DFT results

compound; space group; functional; result
BiCa2Sb; R3m, no. 160; r2SCAN+rVV10; "number of electrons in occupied 6s states per Bi atom 1.8; bismuth 6s band centre (filled states only, Fermi level at zero) -10.69 eV; number of electrons in occupied 6p states per Bi atom 4.3; bismuth 6p band centre (filled states only, Fermi level at zero) -1.96 eV; number of electrons in occupied 5s states per Sb atom 1.8; antimony 5s band centre (filled states only, Fermi level at zero) -9.22 eV"
Pd2NiS2; Ibam, no. 72; r²SCAN; "number of electrons in occupied 3d states per Ni atom 8.8; nickel 3d band centre (filled states only, Fermi level at zero) -2.44 eV; number of electrons in occupied 4d states per Pd atom 9.1; palladium 4d band centre (filled states only, Fermi level at zero) -3.20 eV; number of electrons in occupied 3p states per S atom 4.4; sulfur 3p band centre (filled states only, Fermi level at zero) -5.38 eV"
Mo3InSe3; P63/m, no. 176; r2SCAN+rVV10; "number of electrons in occupied 5s states per In atom 1.9; indium 5s band centre (filled states only, Fermi level at zero) -4.08 eV; number of electrons in occupied 5p states per In atom 1.0; number of electrons in occupied 4d states per Mo atom 5.2; molybdenum 4d band centre (filled states only, Fermi level at zero) -3.18 eV; number of electrons in occupied 4p states per Se atom 4.4"
Rh5AgGa4; P4/mmm; r²SCAN; "number of electrons in occupied 4d states per Rh atom 8.4; rhodium 4d band centre (filled states only, Fermi level at zero) -2.66 eV; number of electrons in occupied 4d states per Ag atom 9.8; silver 4d band centre (filled states only, Fermi level at zero) -4.25 eV; number of electrons in occupied 4s states per Ga atom 1.0; gallium 4s band centre (filled states only, Fermi level at zero) -7.89 eV"
V2O3F; Cmcm, no. 63; r2SCAN+U; "number of electrons in occupied 3d states per V atom 3.0; centre of gravity of the occupied V 3d states with respect to the top of the valence band -2.91 eV; number of electrons in occupied 2p states per O atom 4.9; centre of gravity of the occupied O 2p states with respect to the top of the valence band -4.11 eV; number of electrons in occupied 2p states per F atom 5.6; centre of gravity of the occupied F 2p states with respect to the top of the valence band -5.64 eV"
Bi6AuPd3Sb2; R-3, no. 148; r2SCAN+rVV10; "number of electrons in occupied 4d states per Pd atom 9.2; palladium 4d band centre (filled states only, Fermi level at zero) -3.59 eV; number of electrons in occupied 5d states per Au atom 9.5; gold 5d band centre (filled states only, Fermi level at zero) -5.26 eV; number of electrons in occupied 6s states per Bi atom 1.8; bismuth 6s band centre (filled states only, Fermi level at zero) -11.02 eV"
C6H8BaO10S2; P-1, no. 2; r2SCAN+rVV10; "number of electrons in occupied 2p states per O atom 4.9; centre of gravity of the occupied O 2p states with respect to the top of the valence band -4.28 eV; number of electrons in occupied 3p states per S atom 1.4; centre of gravity of the occupied S 3p states with respect to the top of the valence band -7.26 eV"
RhNiBi2O8; P2/m, no. 10; r2SCAN+U; "number of electrons in occupied 4d states per Rh atom 6.9; rhodium 4d band centre (filled states only, Fermi level at zero) -3.66 eV; number of electrons in occupied 2p states per O atom 4.9; oxygen 2p band centre (filled states only, Fermi level at zero) -3.57 eV"
CmHPo; P-6m2, no. 187; r²SCAN; "number of electrons in occupied 6d states per curium atom 2.1; occupied Cm 6d band center relative to the VBM -2.34 eV; number of electrons in occupied 5f states per curium atom 7.1; occupied Cm 5f band center relative to the VBM -3.01 eV; number of electrons in occupied 1s states per H atom 1.2; centre of gravity of the occupied H 1s states with respect to the top of the valence band -3.13 eV"
MoSnIn2O8; Cmmm, no. 65; r²SCAN; "number of electrons in occupied 5p states per Sn atom 0.8; centre of gravity of the occupied Sn 5p states with respect to the top of the valence band -3.93 eV; number of electrons in occupied 4d states per Mo atom 3.2; centre of gravity of the occupied Mo 4d states with respect to the top of the valence band -4.41 eV; number of electrons in occupied 2p states per O atom 4.9; centre of gravity of the occupied O 2p states with respect to the top of the valence band -2.38 eV"
PdTeI6; C2/m, no. 12; r2SCAN+rVV10; "number of electrons in occupied 4d states per Pd atom 9.1; centre of gravity of the occupied Pd 4d states with respect to the top of the valence band -2.27 eV; number of electrons in occupied 5s states per Te atom 2.0; centre of gravity of the occupied Te 5s states with respect to the top of the valence band -11.83 eV; number of electrons in occupied 5p states per Te atom 3.2; number of electrons in occupied 5p states per I atom 5.1"
Ga3Ir2Ba3; Cmcm, no. 63; r²SCAN; "number of electrons in occupied 5p states per Ba atom 5.9; barium 5p band centre (filled states only, Fermi level at zero) -13.92 eV; number of electrons in occupied 5d states per Ir atom 8.3; iridium 5d band centre (filled states only, Fermi level at zero) -2.34 eV; number of electrons in occupied 4s states per Ga atom 1.5; gallium 4s band centre (filled states only, Fermi level at zero) -6.29 eV"
Bi2Pd8Se; Immm, no. 71; r²SCAN; "number of electrons in occupied 4d states per Pd atom 9.4; palladium 4d band centre (filled states only, Fermi level at zero) -2.68 eV; number of electrons in occupied 6s states per Bi atom 1.7; bismuth 6s band centre (filled states only, Fermi level at zero) -11.36 eV; number of electrons in occupied 6p states per Bi atom 3.1; bismuth 6p band centre (filled states only, Fermi level at zero) -4.09 eV"
Au3Pt3Hf2; R32, no. 155; r²SCAN; "number of electrons in occupied 5d states per Hf atom 3.0; hafnium 5d band centre (filled states only, Fermi level at zero) -3.30 eV; number of electrons in occupied 5d states per Pt atom 9.0; platinum 5d band centre (filled states only, Fermi level at zero) -3.60 eV; number of electrons in occupied 5d states per Au atom 9.6; gold 5d band centre (filled states only, Fermi level at zero) -5.06 eV"
ErPtIn; P-62m; r²SCAN; "number of electrons in occupied 5d states per Er atom 2.1; erbium 5d band centre (filled states only, Fermi level at zero) -2.69 eV; number of electrons in occupied 5d states per Pt atom 9.0; platinum 5d band centre (filled states only, Fermi level at zero) -3.45 eV; number of electrons in occupied 5s states per In atom 1.1; indium 5s band centre (filled states only, Fermi level at zero) -6.06 eV"
Ga2AgCuSc4; R-3m, no. 166; r²SCAN; "number of electrons in occupied 4s states per Ga atom 1.3; gallium 4s band centre (filled states only, Fermi level at zero) -6.61 eV; number of electrons in occupied 4p states per Ga atom 2.9; gallium 4p band centre (filled states only, Fermi level at zero) -2.21 eV"